a calculation of effective masses (r2SCAN on HSE06+D3's structure, without spin-orbit coupling) gives Bi2Ga4S9 (P21/m) a magnitude of the exchange splitting of the conduction band edge of 0.00 eV, an energy separation to the next conduction band at the CBM of 0.29 eV, a minimum splitting between the top two valence bands near the VBM of 0.02 eV, a hole effective mass in the lightest direction of 1.15 m_0, a maximum eigenvalue of the hole effective-mass tensor of 11.06 m_0 and an absolute VBM offset between spin channels of 0.00 eV.